Simulation summary

[r²SCAN] tetragonal MgPt₂Au (I4/mmm): DOS(EF) = 0.39 per eV per atom
[r²SCAN] orthorhombic VCo₂Pt₃ (Cmmm): DOS(EF) = 0.71 per eV per atom
[r²SCAN] tetragonal Y₂Pd₄AuGe₃ (P4̄m2): DOS(EF) = 0.63 per eV per atom
[r²SCAN] Nb2GaC (R-3m): DOS(EF) = 0.44 per eV per atom
[r²SCAN] monoclinic Ca₂Cu₂Sn₃ (C2/m): DOS(EF) = 0.48 per eV per atom
[r²SCAN] LaZnIn (P63/mmc): DOS(EF) = 0.36 per eV per atom
[r²SCAN] Nb4VMo3 (Pmmm): DOS(EF) = 0.78 per eV per atom
[r²SCAN] tetragonal Ta₃W₂Ru (P4/mmm): DOS(EF) = 0.46 per eV per atom
[r²SCAN] tetragonal Ta₂Pt₉Cu (P4/mmm): DOS(EF) = 0.44 per eV per atom
[r2SCAN+rVV10] tetragonal La₉Sb₅O₅ (P4/n): DOS(EF) = 0.34 per eV per atom
[r²SCAN] La3Au2Sn2 (C2/m): DOS(EF) = 0.79 per eV per atom
[r²SCAN] orthorhombic AgAl₃ (Pmmn): DOS(EF) = 0.28 per eV per atom